* NbRu₂Al [Fm3̄m], (110) slab, t_film = 6.5 Å: DFT (r2SCAN) mean density of states in a window of roughly ±0.2 eV centred on EF 0.707 states/eV per atom
* NbAl [Cmmm], (010) surface, 12.9 Å film: r2SCAN+rVV10 mean density of states in a window of roughly ±0.2 eV centred on EF 0.480 states/eV per atom